At the LAK + a Boltzmann-Landauer line model level, a polycrystalline bcc Mo interconnect line with a 2 nm nonconducting liner (trench twice as deep as wide, 295 K, diffuse walls, grains as long as the conductor is wide) (remark: not checked against measurements; some of the line model's inputs missed their lab checks; the grain boundaries' resistance may not be converged) shows a resistance per length (10 nm wide trench) of 2810 Ω/μm, a resistance per length (15 nm wide trench) of 637 Ω/μm, a resistance per length (20 nm wide trench) of 255 Ω/μm and a resistance per length (50 nm wide trench) of 21.1 Ω/μm.

According to scalar-relativistic Hartree-Fock, an isolated pair of neutral Ge and Os atoms (lowest electronic state found, head-on collision, by centre-of-mass energy) (remark: not checked against measurements) has a distance of closest approach (at 300 eV) of 0.898 Å, a distance of closest approach (at 1000 eV) of 0.668 Å and a distance of closest approach (at 3000 eV) of 0.4944 Å.

At the DFT (r2SCAN) level, an O atom (bonded to 1 Ga and 2 Zn; 3.06 Å from the defect) at an O vacancy holding one H (charge +1; as H on metal; the missing O was bonded to 1 In, 2 Ga and 1 Zn; nearest metals Ga at 1.8 Å, Zn at 1.9 Å, In at 2.6 Å, Ga at 2.9 Å and Ga at 3.3 Å) in a-In–Ga–Zn–O with cation ratio In:Ga:Zn = 1:3:6 (remark: such values missed their lab check; a learned potential made the glass; includes a lasting rearrangement of the glass) shows a quadrupole coupling C_Q of ¹⁷O of 5.04 MHz and a field-gradient asymmetry η of 0.78.

According to ωB97X-D3(BJ), the reactant complex (RC) for the ligand-exchange reaction MoF6 + Al(C2H5)3 → Mo(C2H5)F5 + Al(C2H5)2F in the gas phase (singlet) has an entropy at 298 K and 1 bar relative to the separated reactants of -145.9 J/(mol K) and a total Hirshfeld charge on the first reactant's atoms of 0.19 e.

According to rev-vdW-DF2, the splitting of W(CO)6* into W(CO)5* and CO* on the tetragonal WSi2(112) surface with silicon as the outermost layer (remark: this method missed its lab check; the barrier may be far too high, as the path may not begin at the reactant's lowest pose) has an activation barrier from the adsorbed reactant of 0.28 eV and an energy of the transition state relative to the gas-phase reactant of -0.47 eV.

According to DFT (r2SCAN), Be incorporated on the Ga sublattice in wurtzite GaN (charge -1) has a displacement of Be from the lattice site of 0.01 Å.

According to BEEF-vdW on rev-vdW-DF2 geometries, an ordered monolayer of the thiol C8H18S (R-SH → RS* + ½ H2, R = octyl) on unmodified iridium (111) (3.93 molecules per nm², 1 per cell) (remark: not checked against measurements; a thicker slab probably binds a little more strongly) has a reaction energy per molecule (from the uncoated surface and the gas, negative if favourable) of -1.87 eV.

At the one-shot HSE06 on r2SCAN+rVV10 orbitals and geometries level, a freestanding MgO thin film with (110) surfaces and 10 cation layers derived from the Fm-3m rocksalt structure (2×2 cell, with 2 HCl taken up on each face per 50 Å² cell) (remark: not checked against measurements) shows a surface energy (mean of both faces, relative to the crystal and free HCl at 0 K) of 0.53 J/m2, an energy relative to the bulk rock salt (Fm-3m) phase and free HCl at 0 K of 81.3 meV per cation and an energy change from the bare film (per HCl taken up, negative if favorable) of -2.916 eV.

According to HSE06 ΔSCF on r2SCAN+rVV10 geometries, a surface O atom (bonded to Si, and to Hf of the adsorbate; 0.4 Å below the adsorbate-free surface's top heavy atom) beside the adsorbed product of the step O-Hf(C5H5)(NMe2)2* + H2O → O-Hf(NMe2)2(OH)* + CpH (earlier: HfCp(NMe2)3 binds at O-H and loses NMe2 as HNMe2) on α-cristobalite SiO2(101) with 4.9 single silanols per nm² (coverage 0.61 per nm²) (remark: its lab check passed, but had no case like this; the product may have lower forms) has a core-level O 1s binding energy (from the vacuum level of the adsorbate-free surface, calibrated to one measured line) of 536.92 eV and a core-level O 1s binding-energy shift (relative to the substrate's own line) of -1.03 eV.

According to hybrid DFT (HSE06), Re incorporated on the Al sublattice in 2H-AlN (remark: spin-orbit coupling matters here, and is left out; less sure for a partly filled d or f shell; the host's gap may be too narrow) has a transition level above valence band (0/-1) of 4.34 eV, a transition level below conduction band (0/-1) of 1.26 eV, a transition level above valence band (-1/-2) of 5.00 eV and a transition level below conduction band (-1/-2) of 0.60 eV.

At the r2SCAN ΔSCF on r2SCAN+rVV10 geometries level, a Co atom (bonded to 3 C and N, and to Si of the surface) of intact adsorbed Co(CO)3(NO) on bare Si(100) in the p(2×2) buckled-dimer reconstruction (coverage 0.85 per nm²) (remark: not checked against measurements; less sure for a transition metal in a compound) shows a core-level Co 2p3/2 binding-energy shift (relative to Co bonded to N and 3 C in gaseous Co(CO)3(NO)) of -2.50 eV, an initial-state part of the Co 2p3/2 shift (relative to Co bonded to N and 3 C in gaseous Co(CO)3(NO)) of -0.07 eV and a final-state (screening) part of the Co 2p3/2 shift (relative to Co bonded to N and 3 C in gaseous Co(CO)3(NO)) of -2.43 eV.

According to LAK on r2SCAN geometries, an O atom (bonded to 2 In and 2 Zn; 2.80 Å from the defect) at an O vacancy holding one H (charge +1; as H on metal; the missing O was bonded to 2 In and 2 Zn; nearest metals Zn at 2.0 Å, Zn at 2.1 Å, In at 2.1 Å, In at 2.4 Å and Zn at 3.4 Å) in amorphous InZnO_x (In/Zn = 1/2) (remark: such values missed their lab check; a learned potential made the glass) has a quadrupole coupling C_Q of ¹⁷O of 3.27 MHz.

According to DFT (r2SCAN), a Zn atom (with a share of the trapped electrons; neighbours O at 1.97, 2.04 and 2.12 Å; nearest metal Ga at 2.42 Å; 1.68 Å from the defect) at an O vacancy (charge 0; the missing O was bonded to 1 In, 1 Ga and 1 Zn; nearest metals Zn at 1.7 Å, Ga at 1.7 Å, In at 2.5 Å, Ga at 2.6 Å and In at 2.9 Å) in amorphous InGaZnO4 (remark: such values missed their lab check; a learned potential made the glass; includes a lasting rearrangement of the glass) has a quadrupole coupling C_Q of ⁶⁷Zn of 17.0 MHz and a field-gradient asymmetry η of 0.42.

At the r2SCAN+rVV10//PBE0-D3(BJ) level, the gas-phase reaction cyclo[C(CH3)CH2CH2CH2CH2CH] → cyclo[C(CH3)CCHCH2CH2CH2] + H2 (remark: not checked against measurements) shows a reaction enthalpy at 298 K of 287.1 kJ/mol.

At the ωB97M-V/C-PCM//B3LYP-D4 level, the aqueous cleavage of the Si-O bond of SiF3-OB(OH)3⁻ (a cluster model of borosilicate glass) by acid hydrolysis with H3O⁺ (3 further explicit waters, etchant at 1 mol/L, associative path) (remark: this method missed its lab check) shows a Gibbs energy of the third intermediate relative to the separated reactants (adduct, 25 °C) of -14.1 kJ/mol, a Gibbs energy of the fourth transition state relative to the separated reactants (Si-O breaks, 25 °C) of 0.2 kJ/mol and a Gibbs energy of the product complex relative to the separated reactants (25 °C) of -7.8 kJ/mol.

At the rev-vdW-DF2//r2SCAN+rVV10 level, tetrakis(dimethylamido)hafnium adsorbed on a full inhibitor layer of butylphosphonic acid (bound by BuPO3H2 → PC4H10O3* + ½ H2; 5.7 per nm²), less one molecule per cell, on bare Ru(0001) slab (1.57 nm² cell) (remark: not checked against measurements; the reference layer relaxed to a lower form) shows a molecular adsorption energy (negative if bound) of -0.55 eV.